| Crystal | Symmetry | Functional | E_f [eV/atom] |
|---|---|---|---|
| Sc3GaAlN5 | R3m | r2SCAN | -1.49 |